formula & space group & method & ΔH_f [eV/atom] \\
\hline
Co2ZrIn & P63/mmc & r2SCAN & -0.23 \\